Sc5Mg2RuIr2 in P4/mbm, no. 127 | r²SCAN | unscreened Drude plasma frequency ħω_p: 2.44 eV | lowest bare plasma energy over all polarisations: 1.80 eV | lowest-energy plasmon: 11.99 eV | localised surface plasmon Q factor (−ε1/ε2) for 633 nm light: 0.26 | solar absorptance αs (opaque): 41 % | daylight transmission at 10 nm thickness: 28 %